Computed values

vdW-DF3-opt2 predicts that Ba4Sr3Ca2 [C2/m] has a density of states within about 0.2 eV of the Fermi level of 1.446 states/eV per atom. GGA-PBEsol predicts that the (11-20) surface plane of Sc4ZnC2Bi [P-6m2] (6.7-Å-thick slab) has a density of states within about 0.2 eV of the Fermi level of 0.458 states/eV per atom. DFT-LDA gives the (001) surface plane of InSnSe3 [P-1] (21.6-Å-thick slab) a density of states within about 0.2 eV of the Fermi level of 0.236 states/eV per atom. HSE06+D3(BJ) gives a two-dimensional crystal of V2Te3 [C2/m] (1L) a density of states within about 0.2 eV of the Fermi level of 0.291 states/eV per atom. rev-vdW-DF2 predicts that the (11-20) surface plane of MoRuGe [P-6m2] (10.5-Å-thick slab) has a density of states within about 0.2 eV of the Fermi level of 0.731 states/eV per atom. r²SCAN gives the (110) surface plane of MgNbCo2 [P4/mmm] (6.4-Å-thick slab) a density of states within about 0.2 eV of the Fermi level of 0.787 states/eV per atom, a spin polarisation near the Fermi level of -33.34 % and a largest spin moment on one atom of 1.163 μB. HLE17 gives the (110) surface of ScZrN2 [P4/mmm] (9.0 Å film) a density of states within about 0.2 eV of the Fermi level of 0.205 states/eV per atom. GGA-PBEsol predicts that Hf2TaGe2 [P4/mbm] has a density of states within about 0.2 eV of the Fermi level of 0.392 states/eV per atom, a shear modulus (Hill average) of 103.5 GPa, a Young's modulus (Hill average) of 257.7 GPa, an elastic constant C11 of 313.6 GPa, an elastic constant C12 of 104.2 GPa and an elastic constant C13 of 112.6 GPa.